PtRhNiNb (space group I-4m2) / r²SCAN / CIE 1976 lightness: 81 / CIELAB a*: -2 / CIELAB b*: -1 / CIELAB chroma: 2
Cu3Mn4Y2C3 (space group C2/c) / r²SCAN / ΔHf: -0.17 eV/atom